Calculated properties

crystal  space group  system  method  remark  result
ReYB4  #55  after r2SCAN structural relaxation, unit cell with c < a < b  hybrid DFT (HSE06)  -  product ρλ of resistivity and mean free path (constant mean free path, along a) 26.4 ×10⁻¹⁶ Ω m²; product ρλ of resistivity and mean free path (constant mean free path, along b) 58.9 ×10⁻¹⁶ Ω m²; product ρλ of resistivity and mean free path (constant mean free path, along c) 37.1 ×10⁻¹⁶ Ω m²; product ρλ of resistivity and mean free path (constant mean free path, from the conductivity's mean over directions) 36.7 ×10⁻¹⁶ Ω m²
Ga3Ni2  #164  -  DFT-PBEsol  not checked against measurements  product ρλ of resistivity and mean free path (constant mean free path, along a) 11.3 ×10⁻¹⁶ Ω m²; product ρλ of resistivity and mean free path (constant mean free path, along c) 17.6 ×10⁻¹⁶ Ω m²; product ρλ of resistivity and mean free path (constant mean free path, averaged over directions) 12.9 ×10⁻¹⁶ Ω m²
NiTaGe  #62  r2SCAN-optimized geometry with lattice parameters b < a < c  DFT-PBEsol  -  product ρλ of resistivity and mean free path (constant mean free path, along a) 13.8 ×10⁻¹⁶ Ω m²; product ρλ of resistivity and mean free path (constant mean free path, along b) 23.8 ×10⁻¹⁶ Ω m²; product ρλ of resistivity and mean free path (constant mean free path, along c) 23.3 ×10⁻¹⁶ Ω m²; product ρλ of resistivity and mean free path (constant mean free path, from the conductivity's mean over directions) 19.0 ×10⁻¹⁶ Ω m²
PtSbS  #198  structure optimized with r2SCAN  DFT (r2SCAN)  -  product ρλ of resistivity and mean free path (constant mean free path) 27.5 ×10⁻¹⁶ Ω m²
AgCa  #63  relaxed using the r2SCAN functional, a the shortest axis and b the longest  LAK  -  product ρλ of resistivity and mean free path (constant mean free path, along a) 16.4 ×10⁻¹⁶ Ω m²; product ρλ of resistivity and mean free path (constant mean free path, along b) 14.9 ×10⁻¹⁶ Ω m²; product ρλ of resistivity and mean free path (constant mean free path, along c) 10.1 ×10⁻¹⁶ Ω m²; product ρλ of resistivity and mean free path (constant mean free path, from the conductivity's mean over directions) 13.2 ×10⁻¹⁶ Ω m²
antiperovskite SnSc3C  -  structure optimized with r2SCAN  hybrid DFT (HSE06)  -  product ρλ of resistivity and mean free path (constant mean free path) 19.8 ×10⁻¹⁶ Ω m²
InPt5As  #123  structure optimized with r2SCAN  r2SCAN + SOC  -  product ρλ of resistivity and mean free path (constant mean free path, along a) 52.3 ×10⁻¹⁶ Ω m²; product ρλ of resistivity and mean free path (constant mean free path, along c) 31.8 ×10⁻¹⁶ Ω m²; product ρλ of resistivity and mean free path (constant mean free path, from the conductivity's mean over directions) 43.0 ×10⁻¹⁶ Ω m²
In4Rh2Zr5  #55  after r2SCAN structural relaxation, unit cell with c < a < b  r2SCAN + SOC  -  product ρλ of resistivity and mean free path (constant mean free path, along a) 88.2 ×10⁻¹⁶ Ω m²; product ρλ of resistivity and mean free path (constant mean free path, along b) 183 ×10⁻¹⁶ Ω m²; product ρλ of resistivity and mean free path (constant mean free path, along c) 14.9 ×10⁻¹⁶ Ω m²; product ρλ of resistivity and mean free path (constant mean free path, from the conductivity's mean over directions) 35.8 ×10⁻¹⁶ Ω m²
Pb3AgZr5  #193  structure optimized with r2SCAN  LAK  -  product ρλ of resistivity and mean free path (constant mean free path, along a) 45.2 ×10⁻¹⁶ Ω m²; product ρλ of resistivity and mean free path (constant mean free path, along c) 11.6 ×10⁻¹⁶ Ω m²; product ρλ of resistivity and mean free path (constant mean free path, from the conductivity's mean over directions) 23.0 ×10⁻¹⁶ Ω m²
Al3AuLa  #107  structure optimized with r2SCAN  DFT-PBEsol  -  product ρλ of resistivity and mean free path (constant mean free path, along a) 22.0 ×10⁻¹⁶ Ω m²; product ρλ of resistivity and mean free path (constant mean free path, along c) 23.6 ×10⁻¹⁶ Ω m²; product ρλ of resistivity and mean free path (constant mean free path, from the conductivity's mean over directions) 22.5 ×10⁻¹⁶ Ω m²
B2 RhSc  #221  structure optimized with r2SCAN  DFT-PBEsol  -  product ρλ of resistivity and mean free path (constant mean free path) 16.4 ×10⁻¹⁶ Ω m²
AlScAg2  #225  -  hybrid DFT (HSE06)  not checked against measurements  product ρλ of resistivity and mean free path (constant mean free path) 14.8 ×10⁻¹⁶ Ω m²
purple plague (Al2Au)  -  structure optimized with r2SCAN  hybrid DFT (HSE06)  -  product ρλ of resistivity and mean free path (constant mean free path) 10.1 ×10⁻¹⁶ Ω m²
FeSi-type AlPt  -  structure optimized with r2SCAN  hybrid DFT (HSE06)  -  product ρλ of resistivity and mean free path (constant mean free path) 39.0 ×10⁻¹⁶ Ω m²
CuLi2As  #194  structure optimized with r2SCAN  hybrid DFT (HSE06)  -  product ρλ of resistivity and mean free path (constant mean free path, along a) 91.7 ×10⁻¹⁶ Ω m²; product ρλ of resistivity and mean free path (constant mean free path, along c) 274 ×10⁻¹⁶ Ω m²; product ρλ of resistivity and mean free path (constant mean free path, from the conductivity's mean over directions) 118 ×10⁻¹⁶ Ω m²
L12 SnPd3  -  structure optimized with r2SCAN  LAK  -  product ρλ of resistivity and mean free path (constant mean free path) 36.1 ×10⁻¹⁶ Ω m²